Calculated properties

Calculations on PbGe [P6_3mc] (ε_biax = +0.75% in the (11-20) plane) with LDA (VWN) yield a calculated VBM–CBM gap of 0.00 eV.
With HSE06, we obtain for TaGaSr2O6 [P4/mcc] a calculated VBM–CBM gap of 4.72 eV.